[r²SCAN] CsHS (P21/m), +1% biaxial strain in the (010) plane: distance from S to its farthest first-shell neighbor = 1.344 Å
[r²SCAN] indium monosulfide (InS) (Pnnm), biaxial ε∥ = +1%, (100) plane: distance from S to its farthest first-shell neighbor = 2.568 Å, perpendicular strain ε⊥ along the (100) normal = -2.116 %
[HSE] InGaS2Se (Cm), +1.5% biaxial strain in the (001) plane: distance from S to its farthest first-shell neighbor = 2.524 Å, perpendicular strain ε⊥ along the (001) normal = -1.131 %
[r²SCAN] Sc3Se2S2 (C2/m), +2% biaxial strain in the (001) plane: distance from S to its farthest first-shell neighbor = 2.661 Å, perpendicular strain ε⊥ along the (001) normal = -0.941 %
[r²SCAN] BaScLiSSe₂ (Cmcm), biaxial ε∥ = -1%, (100) plane: distance from S to its farthest first-shell neighbor = 2.611 Å, perpendicular strain ε⊥ along the (100) normal = 0.635 %
[HSE06+D3] HfZrS₃Se (Pm), -1% axial strain in the [001] direction: distance from S to its farthest first-shell neighbor = 2.559 Å, average transverse strain = 0.155 %
[r2SCAN+rVV10] TeS2 (C2), at 3 GPa: distance from S to its farthest first-shell neighbor = 2.075 Å, ΔV/V = -12.66 %
[r2SCAN+D3(BJ)] bismuthinite (bismuth(III) sulfide): distance from S to its farthest first-shell neighbor = 2.992 Å